Simulation summary

trigonal Mo2Al in P-3m1, No. 164 | PBEsol | calculated E_gap: 0.00 eV
trigonal Fe6SiGe2 in P31m, No. 157 | r2SCAN+rVV10 | near-Fermi-level density of states (DOS, window half-width ≈ 0.4 eV): 0.457 states/eV per atom | spin polarisation near the Fermi level: -58.31 % | largest local spin magnetic moment μ_spin: 2.651 Bohr magnetons
Ti3Rh3Pt3CuPd2 in P-1 | r2SCAN+SOC | near-Fermi-level density of states (DOS, window half-width ≈ 0.4 eV): 0.513 states/eV per atom | mixing energy relative to TiRhPtPd and TiRhPtCu in the Pmmm structure: -0.312 meV per atom
tetragonal SrZn2P2 (100) in I4/mmm, No. 139, 11.7 Å slab | PBEsol | electron affinity: 3.58 eV